Computed values

DFT-PBEsol predicts that orthorhombic intermetallic VSn₂ [Fddd] has a total magnetic moment per atom of 0.00 Bohr magnetons per atom.

DFT-HSE06 predicts that hexagonal CaCuAs (calcium copper arsenide) [P6₃/mmc] has a calculated energy gap of 0.51 eV.

DFT-r2SCAN gives monoclinic ordered MnGe₀.₅Si₀.₅ [P2₁] a calculated energy gap of 0.00 eV.

DFT-r2SCAN gives orthorhombic SrCaAgF₅ (strontium calcium silver fluoride) [Pna2₁] a cell volume per atom of 14.1 Å³ per atom.

DFT-r2SCAN predicts that orthorhombic LiReO₄ (lithium perrhenate) [C222₁] has a ρ of 2.86 g/cc and an E_coh of 5.39 eV atom⁻¹. As measured, LiReO4 (phase not stated) has a density of 4.61 g/cm³.

r2SCAN+U predicts that cubic VO₂ (vanadium dioxide) [F4̄3m] has a formation enthalpy of -2.34 eV atom⁻¹. Experiment gives VO2 (P21/c) a formation enthalpy of -714.1 kJ/mol (298 K).

r2SCAN+rVV10 gives TiSn2As4 [C2/m] a cell volume per atom of 22.0 Å³ per atom.

r2SCAN+DMFT at 600 K, paramagnetic predicts that HfNbO4 [I41md] (double counting: following, bands: r2scan, kelvin: 600) has a gap in the paramagnetic DMFT spectral function of 0.0 eV, a maximum single-axis long-lived local moment of the paramagnetic phase from DMFT of 0.67 μ_B and a largest DMFT instantaneous on-site magnetic moment (z component) of 1.47 μ_B.

r2SCAN+U predicts that tetragonal Cu₄BeO₅ (copper beryllium oxide) [I4̄m2] has a maximum local magnetic moment of 0.65 μ_B, a magnetization of 0.00 T and a ferromagnetic stabilization energy relative to the lowest competing magnetic order of -22 meV per magnetic atom.

DFT-r2SCAN gives tetragonal Zn₃CrN₄ (zinc chromium nitride) [I4̄2m] a K0 of 170 GPa.

r2SCAN+U predicts that triclinic Zn₃VO₅ (zinc vanadium oxide) [P1̄] has a formation enthalpy of -1.88 eV atom⁻¹.

DFT-HSE06 predicts that triclinic LiAgSn₂F₁₀·2H₂O [P1] has a calculated Eg (direct) of 4.13 eV and a calculated energy gap including spin-orbit interaction of 3.85 eV.

DFT-r2SCAN gives orthorhombic Gd₃O₄ (gadolinium oxide) [Pnma] a maximum local magnetic moment of 6.99 μ_B, a magnetization of 0.00 T and a ferromagnetic stabilization energy relative to the lowest competing magnetic order of -20 meV per magnetic atom.

r2SCAN+DMFT at 600 K with a fixed double counting, paramagnetic predicts that monoclinic Cr₂Co₃H₆ (chromium cobalt hydride) [C2/m] (double counting: fixed, bands: r2scan, kelvin: 600) has a gap in the paramagnetic DMFT spectral function of 0.0 eV, a maximum single-axis long-lived local moment of the paramagnetic phase from DMFT of 1.06 μ_B and a largest DMFT instantaneous on-site magnetic moment (z component) of 2.31 μ_B.

r2SCAN+rVV10 predicts that V2O5 [C2/c] has a modulus of elasticity in shear of 24 GPa and a modulus of elasticity in tension of 59 GPa.

DFT-r2SCAN predicts that tetragonal Hf₆Ge (hafnium germanide) [I4/mcm] has a total magnetic moment per atom of 0.00 Bohr magnetons per atom.

DFT-HSE06 predicts that Na3Si3N5 [Cm] has a formation enthalpy of -0.83 eV atom⁻¹.

DFT-r2SCAN gives tetragonal BaRuO₄ (barium ruthenium oxide) [I4₁/amd] a cell volume per atom of 17.1 Å³ per atom.

r2SCAN+rVV10 predicts that hexagonal CoGa₂VTe₆ (cobalt gallium vanadium telluride) [P6₃/mmc] (remark: the magnetic order is undecided) has a maximum local magnetic moment of 1.84 μ_B, a magnetization of 0.00 T, a modulus of the electron spin polarization P(EF) of 0.00 % and a ferromagnetic stabilization energy relative to the lowest competing magnetic order of 0.0 meV per magnetic atom.

r2SCAN+U gives hexagonal CuFeRh₂O₅ (copper iron rhodium oxide) [P6̄m2] (remark: the magnetic order is undecided) a total magnetic moment per atom of 0.19 Bohr magnetons per atom.

r2SCAN+rVV10 predicts that the triclinic AgIn₂O₆H₄(010) surface [P1̄] has a surface energy γ of 1.02 J/m².

DFT-r2SCAN predicts that monoclinic Cu₂FeGaS₄ (copper iron gallium sulfide) [P2₁] has a cell volume per atom of 18.4 Å³ per atom.

DFT-r2SCAN predicts that hexagonal Hf₃B (hafnium boride) [P6̄m2] has a total magnetic moment per atom of 0.00 Bohr magnetons per atom.

DFT-r2SCAN gives tetragonal ScWGe₂ (scandium tungsten germanide) [I4/mmm] a formation enthalpy of -0.04 eV atom⁻¹.